DFT results

We ran RS-DDH on BaZnS2O8 (P-3) and found that its theoretical smallest direct gap is 9.298 eV.
When C$_{18}$H$_{12}$ClN$_3$O$_3$ (P-1, no. 2) is calculated with DSH, the theoretical smallest direct gap is 4.136 eV.
We ran HSE06+D3 on GeH3Cl (Cmc21) (at 2 GPa) and found that its theoretical smallest direct gap is 6.116 eV.
When C$_4$H$_6$As$_{10}$ (P2$_1$/c, no. 14) (P = 1 GPa) is calculated with rVV10, the theoretical smallest direct gap is 0.162 eV.
When sulfurous oxychloride (P2$_1$/c, no. 14) (P = 4 GPa) is calculated with GGA-PBEsol, the theoretical smallest direct gap is 3.590 eV.
We ran rev-vdW-DF2 on SbNO$_2$F$_6$ (Cmmm, no. 65) and found that its theoretical smallest direct gap is 3.363 eV.
When TePCl (P3m1, no. 156) (constrained to the TeAsCl lattice) is calculated with HSE06+D3, the theoretical smallest direct gap is 1.578 eV, the shear modulus (Hill average) is 14.42 GPa, the Young's modulus (Hill average) is 33.16 GPa, the elastic constant C11 is 74.63 GPa, the elastic constant C12 is 9.83 GPa and the elastic constant C13 is 3.18 GPa.
We ran GGA-PBEsol on Y$_2$GaAlN$_4$ (C2/m, no. 12) and found that its theoretical smallest direct gap is 1.639 eV.
When PbAs$_2$S$_4$ (R-3m, no. 166) is calculated with HSE, the theoretical smallest direct gap is 1.397 eV and the hole mass (harmonic mean over directions) is 0.819 m_e.
We ran EV93 on ScHfTaO6 (P-31c) (-0.75% biaxial strain in the (0001) plane) and found that its theoretical smallest direct gap is 4.070 eV.
When K$_4$Na$_2$SbBi (P-6m2, no. 187) is calculated with HSE, the theoretical smallest direct gap is 0.592 eV and the hole mass (harmonic mean over directions) is 0.413 m_e.
We ran rVV10 on C2H6Cl5TaSe (Cmc21) and found that its theoretical smallest direct gap is 2.087 eV.
We ran revM06 on Bi$_3$SbV$_4$O$_{16}$ (P2, no. 3) and found that its theoretical smallest direct gap is 4.861 eV.
When Na$_2$NbVS$_4$ (P-6m2, no. 187) is calculated with GGA-PBEsol, the theoretical smallest direct gap is 0.475 eV.
As measured, SrCl2 (Fm-3m) has a band gap of 7.5 eV. We ran PBE0 on strontium dichloride (Pnnm, no. 58) and found that its theoretical smallest direct gap is 7.425 eV.
When KRbCd$_2$Ir$_2$Cl$_{12}$ (C2, no. 5) (under uniaxial strain of +2% in the [100] direction) is calculated with HSE, the theoretical smallest direct gap is 3.837 eV.